Calculated properties

| Formula | Space group | System | Method | Remark | CBM effective mass [m₀] |
|---|---|---|---|---|---|
| CsHg₂InTe₄ | I222, no. 23 | - | TM | - | 0.25 |
| MgSn2O3 | C2/m | -2% biaxial strain in the (001) plane | rev-vdW-DF2 | doubtful | 0.62 |
| ZnPb₄S₃Se₂ | I4/mmm, no. 139 | - | r²SCAN | - | 0.35 |
| ZrW₂S₈ | P-3m1, no. 164 | - | vdW-DF2 | doubtful | 0.90 |
| C₁₇H₁₀N₅O₈Se₄ | P-1, no. 2 | - | rMS-RPBEl | doubtful | 6.49 |
| Si₂H₄O₂SSe | Pc, no. 7 | pressurized to 1 GPa | optB88-vdW | doubtful: the k-points may have missed a band edge, or a crossing of bands | 0.93 |
| TeAsI | P2₁/m, no. 11 | - | SCAN | - | 0.24 |
| Pb5SSe2Te2 | R3m | - | r²SCAN | doubtful | 0.20 |
| monoclinic ZrO2 | P21/c | +3% shear strain between [010] and [100] | r²SCAN | - | 1.57 |
| pyrochlore La₂Sn₂O₇ | - | -3% uniaxial deformation along [001], cell otherwise fixed | revTPSS | - | 0.34 |
| CdB₂O₄ | I4/m, no. 87 | -1.2% uniaxial deformation along [001] | r²SCAN | - | 0.58 |
| Cd₅Mg₂Te₇ | R3m, no. 160 | - | PBEsol | - | 0.08 |
| IF3 | P-1 | - | r2SCAN+D3(BJ) | - | 1.81 |
| CaB4O7 | Cmcm | - | r²SCAN | - | 0.78 |
| C₃H₃IO₂ | Cmce, no. 64 | pressurized to 1 GPa | rVV10 | - | 1.91 |
| CTe₂ | Pbcn, no. 60 | ε_biax = -2.4% in the (001) plane | r2SCAN+D3(BJ) | doubtful | 0.61 |